Computed values

DFT-r2SCAN run on Fe3Co4Ge2 in P-3m1 finished: energy of the lowest plasmon mode = 17.65 eV, hyperbolic bandwidth = 0.00 eV
DFT-r2SCAN run on filled skutterudite YbCo₄P₁₂ finished: energy of the lowest plasmon mode = 20.94 eV
DFT-r2SCAN run on Ta₆Nb in R3̄ finished: energy of the lowest plasmon mode = 20.19 eV
DFT-r2SCAN run on ThCr2Si2-type TbIr₂Si₂ finished: energy of the lowest plasmon mode = 17.32 eV, hyperbolic bandwidth = 0.00 eV
DFT-r2SCAN run on MoRu₆Al₅ in Immm finished: energy of the lowest plasmon mode = 23.13 eV, hyperbolic bandwidth = 0.00 eV
DFT-r2SCAN run on CaPtGa in Pnma finished: energy of the lowest plasmon mode = 12.12 eV, hyperbolic bandwidth = 0.00 eV
DFT-r2SCAN run on τ-boride Zr₂Co₂₁B₆ finished: energy of the lowest plasmon mode = 20.72 eV
DFT-r2SCAN run on Cu₈Si in I4/mmm finished: energy of the lowest plasmon mode = 12.51 eV
DFT-r2SCAN run on Zr6Ir7Ga16 in Fm-3m finished: energy of the lowest plasmon mode = 18.37 eV
DFT-r2SCAN run on ZrRu₄Al₃ in P4/mmm finished: energy of the lowest plasmon mode = 21.46 eV, hyperbolic bandwidth = 0.00 eV
DFT-r2SCAN run on nickel beryllide (NiBe) in Pm3̄m finished: energy of the lowest plasmon mode = 17.83 eV
DFT-r2SCAN run on C14 YOs₂ finished: energy of the lowest plasmon mode = 14.68 eV
DFT-r2SCAN run on La₂RuZnC in P4/mmm finished: energy of the lowest plasmon mode = 7.89 eV
DFT-r2SCAN run on MgAuAl2 in Cmcm finished: energy of the lowest plasmon mode = 13.98 eV, hyperbolic bandwidth = 0.00 eV
DFT-r2SCAN run on NiAs-type PtSb in P63/mmc finished: energy of the lowest plasmon mode = 15.79 eV, hyperbolic bandwidth = 0.00 eV
DFT-r2SCAN run on ZrFe₄Al in F4̄3m finished: energy of the lowest plasmon mode = 16.75 eV